Calculated properties

crystal; symmetry; case; method; D(E) averaged from about 0.2 eV below to about 0.2 eV above E_F [states/eV per atom]; average band velocity magnitude at E_F [10⁵ m/s]
MgIr₂Ga; P4/mmm, tetragonal; +1.5% biaxial strain in the (100) plane, other dimensions held; AM05; 0.320; 7.784